r2SCAN predicts that ScSi in Pnma has a shear modulus of elasticity of 80 GPa and a Young's modulus of 193 GPa.
r2SCAN predicts that TaW2Ir in P4/nmm has a shear modulus of elasticity of 93 GPa and a Young's modulus of 252 GPa.
r2SCAN predicts that Y5Ag2Bi in I4/mcm has a shear modulus of elasticity of 22 GPa and a Young's modulus of 59 GPa.
r2SCAN predicts that YHfPt6 in R-3m has a shear modulus of elasticity of 94 GPa and a Young's modulus of 246 GPa.